DFT results

Q: What does rSCAN give for Y3In2N5 (space group Immm)?
A: The me* is 0.18 m₀.

Task: estimate the MACE-MPA-0 (machine-learned potential) result for TiMoCo (space group P3m1).
Answer: C11 217.6 GPa, C12 198.3 GPa, C13 148.8 GPa, C33 257.3 GPa and C44 -205.9 GPa